Calculated properties

α-cristobalite SiO2(101) with 4.9 single silanols per nm², band of the O-H stretch of OH bonded to Si (one mode per cell) at the reacting site after the step Zr-O-H* + HfCl4 → Zr-O-HfCl3* + HCl (earlier: ZrCl4 binds at O-H and loses Cl as HCl, then H2O replaces the grafted group's Cl with OH, releasing HCl (three times)), 1.6 nm² cell / PBEsol (remark: not checked against measurements; the product may have lower forms) / surface-normal component of the infrared intensity per cell 0.9 km/mol